First-principles data

AM05 gives a phosphorus substitutional on oxygen in strontium zinc oxide [R-3m] (1 in 14) a net spin moment of the cell of 1 μB and a largest spin moment on one atom of 0.642 μB.
LDA predicts that Sc substituting for Zn in wurtzite ZnSe [P63mc] (1 in 24) (remark: doubtful: the moment doesn't fit the electron count, so bands are partly filled on this k-mesh) has a net spin moment of the cell of 0.662 μB and a largest spin moment on one atom of 0.356 μB.
r2SCAN predicts that Sb substituting for W in CaWO4 [I41/a] (12.5% Sb) has a net spin moment of the cell of 1 μB and a largest spin moment on one atom of 0.109 μB.
LDA predicts that the neutral bromine vacancy in AlBrI2 [Cm] (36-atom cell) has a net spin moment of the cell of 1 μB and a largest spin moment on one atom of 0.714 μB.